| compound | symmetry | system | method | remark | magnetic moment per atom [μ_B/atom] |
|---|---|---|---|---|---|
| AgCoPtRu | Pmmm, no. 47 | at 4.5 GPa | DFT-PBEsol | - | 0.8 |
| Cr₂MoO₁₂Pb₄W | I4/mmm, no. 139 | - | DFT (LDA) | not the ground state | 0.2 |
| CuFeO₁₂V₄ | P-1, no. 2 | - | DFT-r2SCAN | - | 0.3 |
| vanadium dichloride (VCl₂) | C2/m, no. 12 | -2% biaxial strain in the (001) plane | DFT (LDA) | - | 0.0 |